Calculated properties

HSE run on V_O+H complex in a-InGaO with In:Ga = 1:2 (remark: a learned potential made the glass; not checked against measurements; leaves out levels buried in the valence band; some of its traps are shallow in r2SCAN, and may ionise in a larger cell) finished: standard deviation over sites of the filled Kohn-Sham defect level (charge -1) = 0.28 eV
HSE06 (relaxed in HSE06) run on one hydrogen atom at an oxygen vacancy site in amorphous InGaZnO₄ with a low density of 4.75 g/cm³ (remark: a learned potential made the glass; not checked against measurements; leaves out levels buried in the valence band; some of its traps are shallow in r2SCAN, and may ionise in a larger cell) finished: standard deviation over sites of the filled Kohn-Sham defect level (charge -1) = 0.37 eV